{"compound": "unsupported (011) nanosheet comprising 8 cationic layers of orthorhombic Pca21-Hf0.5Zr0.5O2", "system": "polar axis c, Hf and Zr in alternate planes, with 1 × (OH⁻ added on the positive face and H⁺ added on the negative face) per 37 Å² cell", "method": "LDA on r²SCAN+rVV10 geometries", "remark": "not checked against measurements", "surface energy σ (mean of both faces, relative to the crystal and free H2O at 0 K) [J m-2]": 1.25, "E − E_ref (ref.: bulk monoclinic P21/c with isolated H2O at 0 K) [meV per cation]": 408.2, "bulk energy of the parent phase with respect to monoclinic P21/c bulk [meV per cation]": 43.3}
{"compound": "hexagonal Ti5Si3 (pentatitanium trisilicide)", "space_group": "No. 193", "system": "(10-10) surface, outer planes as cut: Ti2/Si2/Si2/Ti2 at depths of 0.0/0.4/1.8/2.1 Å", "method": "r²SCAN+rVV10//rev-vdW-DF2", "remark": "not checked against measurements", "surface energy σ (at mid-range chemical potentials) [J m-2]": 3.27}
{"compound": "hexagonal VSi2 (vanadium disilicide)", "space_group": "No. 180", "system": "(11-20) surface, outer planes as cut: V2Si2/Si2/VSi2/V2Si4 at depths of 0.0/0.1/1.2/2.3 Å", "method": "RPBE//rev-vdW-DF2", "remark": "not checked against measurements", "surface energy σ [J m-2]": 1.86}
{"compound": "freestanding ZrO2 membrane with (111) faces and 5 cation layers, derived from the monoclinic P21/c polymorph", "system": "at +1.5% biaxial strain, bare", "method": "LDA on r²SCAN+rVV10 geometries", "remark": "not checked against measurements", "surface energy σ (mean of both faces, relative to the equally strained crystal) [J m-2]": 1.56, "formation energy from unstrained monoclinic (P21/c) bulk [meV per cation]": 528.1, "E_bulk(parent crystal, same strain) − E_bulk(monoclinic P21/c, unstrained) [meV per cation]": 31.1, "unsigned vacuum potential jump ΔV_vac between opposite faces [eV]": 0.00}
{"compound": "freestanding HfO2 membrane with (011) faces and 8 cation layers, derived from the monoclinic P21/c polymorph", "system": "with 5 H2O taken up on each face per 37 Å² cell", "method": "LDA on r²SCAN+rVV10 geometries", "remark": "the same calculation in r2SCAN+rVV10 missed its lab check", "surface energy σ (mean of both faces, relative to the crystal and free H2O at 0 K) [J m-2]": -1.41, "average adsorption energy E_ads per H2O molecule, referenced to the clean slab (negative if favourable) [eV]": -1.510}
{"compound": "orthorhombic IrSi (iridium monosilicide)", "space_group": "No. 62", "system": "(101) surface, outer planes as cut: Si/Si/Si/Si at depths of 0.0/0.5/1.5/2.1 Å, axes: 5.6 × 3.3 × 6.3 Å", "method": "RPBE//rev-vdW-DF2", "remark": "not checked against measurements; the surface reconstructs far from this termination", "surface energy σ (at mid-range chemical potentials) [J m-2]": 2.73}
{"compound": "isolated slab of 3 cation layers cleaved from bulk brookite TiO2 parallel to (001)", "system": "indexed on a 9.2 × 5.4 × 5.1 Å cell, bare", "method": "LDA on r²SCAN+rVV10 geometries", "remark": "not checked against measurements; it may have no barrier to the lower form; only metastable", "surface energy σ (mean of both faces) [J m-2]": 1.43, "unsigned vacuum potential jump ΔV_vac between opposite faces [eV]": 0.00}
{"compound": "free-standing wurtzite (P6_3mc) AlN(11-20) slab with 10 cation layers", "system": "with 1 HCl taken up on each face per 27 Å² cell", "method": "PBEsol on r²SCAN+rVV10 geometries", "remark": "not checked against measurements", "surface energy σ (mean of both faces, relative to the crystal and free HCl at 0 K) [J m-2]": 0.82, "energy with respect to bulk wurtzite (P63mc) and gas-phase HCl at 0 K [meV per cation]": 137.4, "average adsorption energy E_ads per HCl molecule, referenced to the clean slab (negative if favourable) [eV]": -2.699}
{"compound": "free-standing (110) film of 10 cation layers cut from zinc blende (F-43m) GaN", "system": "indexed on a 4.5 × 4.5 × 4.5 Å cell, bare", "method": "PBEsol in Quantum ESPRESSO on r²SCAN+rVV10 geometries", "remark": "not checked against measurements", "surface energy σ (mean of both faces) [J m-2]": 1.94}
{"compound": "orthorhombic Ni2Si (dinickel silicide)", "space_group": "No. 62", "system": "(001) surface, outer planes as cut: Ni/Ni/Si/Ni at depths of 0.0/0.9/1.2/1.9 Å, axes: 5.0 × 3.7 × 7.0 Å", "method": "r²SCAN+rVV10//rev-vdW-DF2", "remark": "not checked against measurements", "surface energy σ (at mid-range chemical potentials) [J m-2]": 3.14}
{"compound": "freestanding corundum-type Al2O3 (α phase, R-3c) nanosheet with (0001) faces and a thickness of 8 cation layers", "system": "indexed on a 4.8 × 4.8 × 13.0 Å cell, with 1 HF taken up on each face per 20 Å² cell", "method": "r²SCAN on r²SCAN+rVV10 geometries", "remark": "not checked against measurements", "surface energy σ (mean of both faces, relative to the crystal and free HF at 0 K) [J m-2]": 0.12, "0 K formation energy E_f relative to bulk corundum (R-3c) and HF(g) [meV per cation]": 17.7, "average adsorption energy E_ads per HF molecule, referenced to the clean slab (negative if favourable) [eV]": -2.197}
{"compound": "TiSi2", "space_group": "Fddd", "system": "(010) surface, outer planes as cut: Si/Ti/Si/Si at depths of 0.0/0.7/1.4/2.1 Å, axes: 4.8 × 8.3 × 8.5 Å", "method": "optB88-vdW//rev-vdW-DF2", "remark": "not checked against measurements; in this method the crystal is unstable against its neighbouring phases", "surface energy σ [J m-2]": 1.89}
{"compound": "CoSi2", "system": "(553) surface, fluorite structure, unreconstructed, terrace ending in a whole Si-Co-Si layer, vicinal to (111), lowest-energy edge termination in PBEsol at midway chemical potentials, whose least coordinated atom is Co with 6 neighbours, stoichiometric", "method": "r²SCAN+rVV10 on rescaled PBEsol geometries", "remark": "not checked against measurements", "surface energy σ [J m-2]": 2.11}
{"compound": "a free-standing (-201) film of 6 cation layers cut from β (C2/m) Ga2O3", "system": "indexed on a 12.2 × 3.0 × 5.8 Å cell, in-plane lattice relaxed, with areas as cut, bare", "method": "r²SCAN on r²SCAN+rVV10 geometries", "remark": "not checked against measurements", "surface energy σ (mean of both faces) [J m-2]": 1.05, "energy relative to the bulk β (C2/m) phase [meV per cation]": 245.2, "unsigned vacuum potential jump ΔV_vac between opposite faces [eV]": 0.00}
{"compound": "MoSi2", "space_group": "I4/mmm", "system": "(100) surface, axes: 3.2 × 3.2 × 7.9 Å", "method": "r²SCAN+rVV10//rev-vdW-DF2", "remark": "not checked against measurements", "surface energy σ [J m-2]": 3.10}
{"compound": "free-standing wurtzite (P6_3mc) ZnO(10-10) slab with 6 cation layers", "system": "2×1 cell, with 3 H2O taken up on each face per 34 Å² cell", "method": "PBEsol on r²SCAN+rVV10 geometries", "remark": "the same calculation in r2SCAN+rVV10 missed its lab check", "surface energy σ (mean of both faces, relative to the crystal and free H2O at 0 K) [J m-2]": -0.64, "average adsorption energy E_ads per H2O molecule, referenced to the clean slab (negative if favourable) [eV]": -1.149}